Calculated properties

Q: What does r²SCAN give for bismuth oxide (P23)?
A: The formation energy ΔEcp relative to the most competing phases is 49 meV/atom.

Task: estimate the r²SCAN+rVV10 result for Mg3BSb3 (P63/m).
Answer: bulk elastic modulus 27 GPa

Q: What does r²SCAN give for double perovskite ScSr2SbO6 (P2_1/c)?
A: The bulk elastic modulus is 159 GPa.

Q: What does r²SCAN+D4 give for the aluminum telluride AlTe3 (Ibam)?
A: The net magnetization is 0.00 μB/atom.

Q: What does RPBE give for the (110) surface of ThCu2Zn9 (I41/amd)?
A: The ΔE_OH* (RPBE) is -1.74 eV, the adsorption energy of atomic chlorine at the GGA-RPBE level is -2.06 eV and the energy of adsorption of Cl minus that of OH using the Hammer–Hansen–Nørskov revised PBE (RPBE) functional is -0.33 eV.

Task: estimate the TASK result for AcInO3 (Pnma).
Answer: excess of the minimum direct energy gap over Eg (DFT, TASK functional) 0.00 eV

Task: estimate the r²SCAN result for ordered Mg0.25Cd0.75Se (P-43m).
Answer: electronic part of the relative permittivity at the r²SCAN level 5.74

Task: estimate the r²SCAN result for a (001) slab of intermetallic Ti3V2Re4Pd (P4/mmm).
Answer: γ_surf 3.13 J m-2